## Ti3NbRu4 [Pmmm]
r2SCAN+SOC results
average DOS within approximately ±0.2 eV of the Fermi level: 0.390 states/eV per atom

## Al3BN2P2 [No. 115], +0.8% biaxial strain in the (001) plane
PET-OMat-S+D3(BJ) (machine-learned potential) results
energy difference ΔE with respect to the unstrained lattice: 0.996 meV per atom
average in-plane stress (σ_xx + σ_yy)/2 (tensile > 0): 1.544 GPa

## MgTlBiCl6 [No. 149], +2.4% biaxial strain in the (11-20) plane, other dimensions held
DFT-r2SCAN results
remark: without LO-TO splitting
highest Γ-point phonon frequency: 260 cm^-1

## Ba2GaTaO6 [No. 123]
DFT (LDA) results
calculated smallest direct gap: 1.653 eV